Simulation summary

amorphous Ga-Zn oxide (Ga:Zn = 2:1), O atom (bonded to 2 Ga and 1 Zn at 1.80 to 2.01 Å), defect-free, quenched sample 6 by HSE06 on r²SCAN geometries (remark: such values missed their lab check; a learned potential made the glass) → C_Q(¹⁷O) 6.06 MHz